Relaxed structures from a DFT study of an ordered monolayer of the amine C10H6F17N (R-NH2 → RNH2*, R = 1H,1H,2H,2H-perfluorodecyl) on bare Pd(111)

They can include metastable forms, forms that only their symmetry keeps from distorting, and reference structures, such as a clean host or a free molecule. Many lattices were held, and may come from another functional. Learned potentials proposed many of the starting structures, and made any amorphous part.

A slab (10 C, 17 F, 6 H, 1 N and 16 Pd atoms), relaxed in rev-vdW-DF2 with the first 8 atoms held:
50
Lattice="2.7509 4.7647 0 -2.7509 4.7647 0 0 0 42" pbc="T T F"
Pd 0 1.589 1
Pd -1.375 3.971 1
Pd 1.376 3.971 1
Pd 0 6.354 1
Pd 0 3.177 3.246
Pd -1.375 5.559 3.246
Pd 1.376 5.559 3.246
Pd 0 7.942 3.246
Pd 1.368 2.392 5.51
Pd 0.004 4.759 5.512
Pd 2.74 4.763 5.515
Pd 1.372 7.148 5.499
Pd -0.014 6.357 7.749
Pd -0.011 1.59 7.787
Pd -1.386 3.969 7.768
Pd 1.371 3.976 7.852
N 1.337 3.901 10.038
H 0.894 2.987 10.197
H -0.35 5.115 10.161
H -0.437 8.607 10.345
H 1.176 5.918 10.563
C 0.603 4.988 10.706
F -1.746 5.853 12.145
C 0.348 4.695 12.191
H -0.155 3.719 12.308
F 0.06 6.998 12.738
H 1.293 4.656 12.756
C -0.533 5.749 12.824
F -1.577 4.267 14.316
C -0.854 5.43 14.319
F -0.074 1.973 14.48
F 0.338 5.208 14.953
C -1.649 6.496 15.138
F -0.914 7.641 15.166
F 0.007 0.185 16.579
C -1.973 6.069 16.62
F -1.147 2.685 16.845
F -0.794 5.782 17.247
C 0.027 2.383 17.476
F 0.803 3.497 17.533
C -0.3 1.934 18.948
F 1.671 5.585 18.9
F 0.499 8.04 19.222
F 0.871 1.636 19.583
C -1.052 2.998 19.81
F -0.306 4.135 19.867
C -1.341 2.583 21.292
F 0.681 6.215 21.36
F -2.045 3.583 21.873
F -0.19 2.408 21.975

A slab (10 C, 17 F, 6 H, 1 N and 16 Pd atoms), relaxed in rev-vdW-DF2 with the first 8 atoms held:
50
Lattice="-5.5019 0 0 0 -4.7647 0 0 0 42" pbc="T T F"
Pd -2.751 -3.176 1
Pd 0 -3.176 1
Pd -4.126 -0.794 1
Pd -1.375 -0.794 1
Pd -4.126 -3.97 3.246
Pd -1.375 -3.97 3.246
Pd -2.751 -1.588 3.246
Pd 0 -1.588 3.246
Pd -4.132 -2.404 5.508
Pd -1.363 -2.4 5.505
Pd -5.499 -0.006 5.519
Pd -2.746 -0.023 5.483
Pd -2.733 -3.204 7.741
Pd -5.489 -3.204 7.846
Pd -4.102 -0.812 7.755
Pd -1.379 -0.821 7.775
N -0.043 -3.151 10.024
H -0.845 -2.539 10.216
H -4.035 -1.721 10.19
H -0.297 -4.103 10.314
H -3.516 -3.394 10.444
C -4.316 -2.673 10.679
C -4.472 -2.486 12.194
F -2.876 -0.718 12.226
H -5.285 -1.776 12.42
F -2.13 -2.78 12.54
H -4.716 -3.438 12.694
C -3.2 -1.939 12.802
C -3.306 -1.726 14.346
F -4.245 -0.745 14.537
F -1.502 -0.195 14.504
F -3.771 -2.887 14.896
F -1.089 -2.334 14.936
C -1.993 -1.324 15.096
C -2.169 -1.063 16.64
F -0.357 -4.299 16.84
F -3.067 -0.051 16.8
F -2.668 -2.197 17.208
F -5.445 -1.681 17.224
C -0.848 -0.678 17.398
C -1.028 -0.436 18.943
F -1.938 -4.201 19.116
F -4.777 -3.606 19.201
F -1.502 -1.576 19.524
F -4.264 -0.982 19.491
C -5.22 -0.031 19.695
C -5.371 -4.638 21.247
F -0.881 -3.802 21.562
F -4.214 -4.128 21.73
F -0.09 -1.069 21.832

A slab (10 C, 17 F, 6 H, 1 N and 16 Pd atoms), relaxed in rev-vdW-DF2 with the first 8 atoms held:
50
Lattice="-5.5019 0 0 0 -4.7647 0 0 0 42" pbc="T T F"
Pd -2.751 -3.176 1
Pd 0 -3.176 1
Pd -4.126 -0.794 1
Pd -1.375 -0.794 1
Pd -4.126 -3.97 3.246
Pd -1.375 -3.97 3.246
Pd -2.751 -1.588 3.246
Pd 0 -1.588 3.246
Pd -4.137 -2.406 5.507
Pd -1.369 -2.403 5.505
Pd -2.752 -0.025 5.483
Pd -0.003 -0.008 5.519
Pd -2.746 -3.208 7.742
Pd -5.501 -3.208 7.843
Pd -4.112 -0.817 7.758
Pd -1.391 -0.826 7.775
N -0.084 -3.155 10.014
H -0.889 -2.541 10.186
H -4.083 -1.723 10.214
H -0.345 -4.108 10.296
H -3.563 -3.396 10.467
C -4.369 -2.678 10.692
C -4.557 -2.503 12.205
F -2.964 -0.734 12.282
H -5.378 -1.797 12.417
F -2.224 -2.794 12.621
H -4.809 -3.459 12.692
C -3.302 -1.955 12.849
C -3.457 -1.746 14.389
F -4.411 -0.775 14.559
F -1.68 -0.192 14.604
F -3.929 -2.915 14.916
F -1.249 -2.323 15.057
C -2.174 -1.327 15.182
C -2.407 -1.075 16.718
F -0.527 -4.403 16.941
F -3.29 -0.047 16.864
F -2.953 -2.204 17.247
F -0.253 -1.775 17.472
C -1.113 -0.719 17.532
C -1.378 -0.366 19.045
F -2.017 -3.928 19.092
F -4.759 -4.101 19.342
F -2.183 -1.313 19.603
C -0.088 -0.253 19.918
F -4.958 -1.458 19.962
C -0.326 -4.577 21.403
F -0.924 -3.371 21.473
F -4.621 -4.499 22.011
F -1.087 -0.711 22.061

A slab (10 C, 17 F, 6 H, 1 N and 20 Pd atoms), relaxed in rev-vdW-DF2 with the first 10 atoms held:
54
Lattice="-6.8773 2.3824 0 0 -4.7647 0 0 0 42" pbc="T T F"
Pd -2.751 -3.176 1
Pd 0 -3.176 1
Pd -4.126 -0.794 1
Pd -1.375 -0.794 1
Pd -5.502 1.589 1
Pd -1.375 -3.97 3.246
Pd -5.502 -1.588 3.246
Pd -2.751 -1.588 3.246
Pd 0 -1.588 3.246
Pd -4.126 0.795 3.246
Pd -4.125 -2.396 5.485
Pd -1.375 -2.378 5.521
Pd -5.498 -0.016 5.487
Pd -2.737 -0.016 5.524
Pd -0.007 -0.014 5.509
Pd -2.769 -3.194 7.766
Pd -6.873 -0.816 7.758
Pd -4.152 -0.82 7.77
Pd -5.491 1.562 7.756
Pd -1.391 -0.822 7.869
N -1.132 -0.692 10.014
H -0.198 -0.261 10.037
H -2.433 -3.819 10.193
H -1.021 -1.643 10.384
H -3.766 -1.206 10.393
C -2.08 0.106 10.825
F -5.089 0.781 11.106
C -3.267 -0.747 11.272
H -1.562 0.512 11.709
H -2.924 -1.552 11.942
C -4.287 0.106 12.005
F -5.846 -1.662 12.248
F -3.647 1.07 12.775
F -0.32 -1.79 12.854
C -5.202 -0.694 12.982
C -6.295 0.105 13.77
F -4.376 -1.287 13.892
F -0.944 -4.05 14.166
F -5.697 1.142 14.415
C -0.22 -3.108 14.84
F -1.976 -1.494 14.909
C -1.2 -2.261 15.726
F -6.218 -1.33 15.686
F -3.082 1.064 15.827
F -0.432 -1.467 16.521
C -2.172 -3.089 16.64
F -3.621 -1.244 17.068
F -1.452 -4.025 17.32
C -2.949 -2.247 17.706
F -4.97 1.207 17.776
C -4.006 -3.026 18.557
F -2.056 -1.716 18.588
F -3.423 0.758 19.277
F -4.581 -2.146 19.409

A slab (10 C, 17 F, 6 H, 1 N and 20 Pd atoms), relaxed in rev-vdW-DF2 with the first 10 atoms held:
54
Lattice="-6.8773 2.3824 0 0 -4.7647 0 0 0 42" pbc="T T F"
Pd -2.751 -3.176 1
Pd 0 -3.176 1
Pd -4.126 -0.794 1
Pd -1.375 -0.794 1
Pd -5.502 1.589 1
Pd -1.375 -3.97 3.246
Pd -5.502 -1.588 3.246
Pd -2.751 -1.588 3.246
Pd 0 -1.588 3.246
Pd -4.126 0.795 3.246
Pd -6.863 -2.377 5.51
Pd -4.114 -2.388 5.489
Pd -1.354 -2.393 5.506
Pd -5.504 -0.013 5.532
Pd -2.744 -0.008 5.488
Pd -1.36 -0.804 7.745
Pd -2.738 -3.179 7.761
Pd -4.082 -0.798 7.782
Pd -5.459 1.592 7.763
Pd -6.84 -0.791 7.869
H -1.277 -3.621 9.995
N -0.275 -3.375 9.986
H -6.632 -1.825 10.281
H -4.995 0.996 10.251
H -0.551 -1.382 10.532
C -0.022 -2.265 10.925
H -4.842 -0.58 11.049
C -5.396 0.372 11.079
H -0.457 -2.515 11.905
F -3.196 -2.406 12.017
F -2.891 0.2 12.348
C -5.131 1.03 12.412
F -5.779 -2.502 12.464
C -3.625 -3.481 12.752
F -5.659 0.27 13.434
F -1.023 -3.693 14.135
F -1.668 -1.571 14.095
C -3.36 -3.237 14.284
C -1.903 -2.788 14.662
F -4.234 -2.278 14.707
F -3.62 0.364 14.943
F -6.712 1.233 15.948
C -1.645 -2.696 16.212
F -6.21 -0.901 16.259
C -0.188 -2.281 16.619
F -2.515 -1.787 16.746
F -1.891 -3.917 16.758
F -4.62 1.075 17.807
C -0.012 -2.003 18.158
F -0.5 -0.764 18.436
C -5.398 0.338 18.634
F -4.933 -0.929 18.662
F -0.706 -2.912 18.898
F -5.321 0.853 19.879

A slab (10 C, 17 F, 6 H, 1 N and 20 Pd atoms), relaxed in rev-vdW-DF2 with the first 10 atoms held:
54
Lattice="-6.8773 2.3824 0 0 -4.7647 0 0 0 42" pbc="T T F"
Pd -2.751 -3.176 1
Pd 0 -3.176 1
Pd -4.126 -0.794 1
Pd -1.375 -0.794 1
Pd -5.502 1.589 1
Pd -1.375 -3.97 3.246
Pd -5.502 -1.588 3.246
Pd -2.751 -1.588 3.246
Pd 0 -1.588 3.246
Pd -4.126 0.795 3.246
Pd -4.135 -2.398 5.507
Pd -1.366 -2.393 5.487
Pd -5.501 0.008 5.523
Pd -2.742 -0.02 5.48
Pd -6.862 2.373 5.526
Pd -2.726 -3.201 7.727
Pd -4.115 -0.803 7.744
Pd -0.005 -3.195 7.786
Pd -1.389 -0.815 7.778
Pd -5.514 1.569 7.879
H -3.347 -3.372 10.123
H -3.913 -1.698 10.073
N -5.42 1.629 10.083
H -6.184 -2.512 10.368
H -5.649 0.678 10.394
C -4.098 -2.68 10.547
F -1.549 -2.753 11.737
F -2.442 -0.723 11.825
C -3.914 -2.579 12.068
C -2.535 -2.003 12.35
H -4.664 -1.912 12.53
H -3.991 1.198 12.552
F -0.478 -0.275 13.605
F -6.726 -0.008 13.751
C -2.196 -1.906 13.869
C -0.733 -1.461 14.231
F -2.427 -3.132 14.431
F -3.075 -1.011 14.419
F -5.53 -2.181 15.446
C -0.468 -1.307 15.777
F -5.035 0.451 15.78
C -5.869 1.465 16.152
F -1.3 -0.352 16.277
F -0.759 -2.499 16.37
F -3.582 -1.887 17.271
C -5.646 1.756 17.684
F -3.476 0.755 17.902
F -6.307 -1.862 18.006
C -4.14 -2.833 18.083
F -6.169 0.736 18.42
C -3.888 -2.392 19.564
F -2.55 -2.3 19.749
F -4.443 -1.192 19.824
F -4.387 1.467 20.43

A slab (10 C, 17 F, 6 H, 1 N and 24 Pd atoms), relaxed in rev-vdW-DF2 with the first 12 atoms held:
58
Lattice="-1.3755 7.1471 0 -5.5019 0 0 0 0 42" pbc="T T F"
Pd -5.502 1.589 1
Pd -2.751 1.589 1
Pd -4.126 3.971 1
Pd -1.375 3.971 1
Pd -5.502 6.354 1
Pd -2.751 6.354 1
Pd -4.126 0.795 3.246
Pd -1.375 0.795 3.246
Pd -5.502 3.177 3.246
Pd -2.751 3.177 3.246
Pd -4.126 5.559 3.246
Pd -1.375 5.559 3.246
Pd -5.502 0.015 5.493
Pd -2.751 0.02 5.514
Pd -4.117 2.39 5.52
Pd -1.387 2.391 5.524
Pd -5.503 4.775 5.484
Pd -2.75 4.782 5.493
Pd -5.499 1.615 7.766
Pd -4.132 4.009 7.754
Pd -1.365 4.008 7.777
Pd -5.51 6.365 7.761
Pd -2.742 6.365 7.765
Pd -2.74 1.617 7.867
N -2.811 1.393 10.008
H -3.291 0.486 10.084
H -4.391 2.756 10.242
H -2.21 4.053 10.203
H -1.847 1.245 10.333
C -3.514 2.412 10.822
C -2.591 3.588 11.139
F -4.225 5.327 11.115
H -1.726 3.248 11.734
F -1.806 6.44 11.656
H -3.868 1.956 11.76
C -3.341 4.64 11.929
C -2.419 5.69 12.632
F -4.109 4.048 12.919
F -2.801 0.125 12.98
F -0.467 1.463 13.244
F -1.452 5.012 13.325
C -3.144 6.652 13.64
C -0.86 0.629 14.261
F -2.584 2.195 14.748
F -3.658 5.905 14.651
F -5.256 0.054 14.812
F -5.437 3.244 15.146
C -1.572 1.507 15.361
C -0.618 2.528 16.084
F -2.104 0.696 16.316
F -2.216 4.299 16.3
F -5.225 1.816 16.834
F -5.219 5.3 16.92
C -1.35 3.538 17.032
C -5.91 4.533 17.792
F -2.056 2.842 17.969
F -5.04 3.879 18.588
F -1.179 5.339 18.557

A slab (10 C, 17 F, 6 H, 1 N and 24 Pd atoms), relaxed in rev-vdW-DF2 with the first 12 atoms held:
58
Lattice="-8.2528 0 0 0 -4.7647 0 0 0 42" pbc="T T F"
Pd -5.502 -3.176 1
Pd -2.751 -3.176 1
Pd 0 -3.176 1
Pd -6.877 -0.794 1
Pd -4.126 -0.794 1
Pd -1.375 -0.794 1
Pd -6.877 -3.97 3.246
Pd -4.126 -3.97 3.246
Pd -1.375 -3.97 3.246
Pd -5.502 -1.588 3.246
Pd -2.751 -1.588 3.246
Pd 0 -1.588 3.246
Pd -5.5 -4.763 5.509
Pd -6.864 -2.396 5.516
Pd -4.138 -2.399 5.522
Pd -1.374 -2.386 5.49
Pd -8.251 -0.006 5.49
Pd -2.746 -0.008 5.489
Pd -6.885 -0.805 7.75
Pd -4.1 -0.794 7.747
Pd -2.724 -3.182 7.766
Pd -0.005 -3.183 7.768
Pd -1.365 -0.798 7.776
Pd -5.484 -3.174 7.875
N -5.674 -3.432 10.008
H -6.682 -3.622 10.094
H -3.456 -1.565 10.077
H -5.182 -4.313 10.2
H -5.825 -1.487 10.749
H -3.22 -3.137 10.865
C -5.268 -2.406 10.992
C -3.755 -2.177 10.956
F -1.409 -0.334 11.407
H -5.572 -2.733 12
F -1.133 -2.442 12.029
C -3.309 -1.503 12.23
C -1.765 -1.269 12.344
F -3.932 -0.258 12.343
F -7.568 -4.406 12.997
F -3.707 -2.235 13.326
F -7.336 -1.752 13.612
C -1.27 -0.802 13.761
C -7.971 -0.58 13.906
F -1.911 -4.4 14.059
F -5.551 -3.773 14.638
F -1.624 -1.743 14.679
F -5.355 -1.122 15.271
C -7.53 -0.125 15.355
C -5.98 -4.705 15.539
F -8.139 -3.701 15.631
F -3.466 -3.249 16.258
F -7.955 -1.052 16.256
C -5.542 -4.246 16.974
F -3.371 -0.522 17.071
C -3.994 -4.092 17.169
F -6.109 -3.039 17.249
F -5.971 -0.386 17.9
F -3.773 -3.59 18.405

A slab (10 C, 17 F, 6 H, 1 N and 24 Pd atoms), relaxed in rev-vdW-DF2 with the first 12 atoms held:
58
Lattice="-1.3755 7.1471 0 -5.5019 0 0 0 0 42" pbc="T T F"
Pd -5.502 1.589 1
Pd -2.751 1.589 1
Pd -4.126 3.971 1
Pd -1.375 3.971 1
Pd -5.502 6.354 1
Pd -2.751 6.354 1
Pd -4.126 0.795 3.246
Pd -1.375 0.795 3.246
Pd -5.502 3.177 3.246
Pd -2.751 3.177 3.246
Pd -4.126 5.559 3.246
Pd -1.375 5.559 3.246
Pd -5.501 0.022 5.492
Pd -2.751 0.016 5.483
Pd -4.125 2.403 5.494
Pd -1.374 2.408 5.513
Pd -5.511 4.777 5.523
Pd -2.742 4.778 5.522
Pd -5.492 1.612 7.764
Pd -2.756 1.611 7.762
Pd -4.122 4.006 7.771
Pd -5.489 6.403 7.768
Pd -2.757 6.404 7.761
Pd -1.365 4.016 7.862
N -1.436 3.789 9.992
H -2.034 2.954 10.07
H -6.19 6.488 10.128
H -5.997 3.501 10.286
H -2.856 5.291 10.357
C -1.966 4.869 10.857
C -6.427 5.968 11.083
F -4.063 1.534 11.406
H -5.489 5.548 11.489
F -1.193 0.481 11.569
H -2.27 4.442 11.826
C -1.458 6.97 12.081
C -4.583 0.929 12.526
F -5.749 3.009 12.607
F -3.558 0.339 13.208
F -1.865 6.316 13.234
C -5.216 2.046 13.435
F -3.044 2.996 13.719
F -4.447 5.08 14.033
F -0.711 1.526 14.196
C -4.203 2.75 14.399
C -4.749 4.117 14.952
F -6.103 4.043 15.076
F -3.941 1.913 15.441
F -3.473 6.766 15.9
C -4.161 4.531 16.345
F -5.629 6.414 16.341
F -2.827 4.25 16.367
C -4.35 6.052 16.661
F -4.784 3.794 17.31
F -2.742 0.652 18.244
C -4.106 6.45 18.152
F -2.903 5.995 18.571
F -5.072 5.956 18.952
